MoWCo₃ (Cc) by DFT (PBEsol) -> mean bond length between the Mo site and its 6 nearest neighbours 2.488 Å
RuO2 (P42/mnm) by PBEsol+DMFT -> largest screened d-shell local moment in the paramagnetic phase 0.690 μB, largest instantaneous d-electron local moment 1.676 μB, quasiparticle mass enhancement factor m*/mb 1.692
LiH₃N₃C₃Se₃Cl (R3m), at 4 GPa by GLLB-SC -> calculated minimum direct energy gap 2.144 eV
IrIn4 (Im-3m), on the lattice of FeIn4 by MS-B86bl -> calculated Eg 0.00 eV
AgAlSe₂O₈ (C2/m) by DFT (PBEsol) (remark: doubtful) -> hole effective mass (harmonic mean over directions) 4.668 m_e
C₁₀H₈N₂S₂ (P2₁/c), at 6 GPa by HSE06+D3 -> calculated minimum direct energy gap 3.288 eV, hole effective mass (harmonic mean over directions) 1.090 m_e
Hf3Ti3CN2 (P31m) by DFT (PBEsol) -> DOS within ~0.2 eV of EF 1.023 states/eV per atom
tungsten(IV) oxide (I4₁/amd) by DFT (PBEsol) -> formation enthalpy -1.87 eV/atom; vs experimental value: WO2 (monoclinic, P21/c): formation enthalpy -589.5 kJ/mol (298 K)
ZrNbN (P4/nmm) by DFT (r2SCAN) -> incompressibility 208 GPa
Ti2NbCo8Al (Fmmm) by hybrid DFT (HSE06) -> DOS within ~0.4 eV of EF 0.406 states/eV per atom
CuSnPAs (I2₁2₁2₁) by PET-OMat-S (machine-learned potential) -> incompressibility 66 GPa
CuAg₃Hg₂Si₂S₈ (P1), at 1 GPa by hybrid DFT (HSE06) -> longest Si–neighbour distance in the first coordination sphere 2.145 Å, volumetric strain -1.595 %
BeZnSi2P4 (C2) by LAK -> calculated Eg 1.93 eV
C16H48Ge4Al2P2 (P-1) by PBEsol+D3(BJ) -> calculated minimum direct energy gap 3.901 eV
YAlTa₂O₈ (P2) by DFT (r2SCAN) -> hole effective mass (harmonic mean over directions) 1.960 m_e, optical transition energy (median) 9.169 eV
MoNiAg₂Al₆ (Amm2) by hybrid DFT (HSE06) -> DOS within ~0.2 eV of EF 0.186 states/eV per atom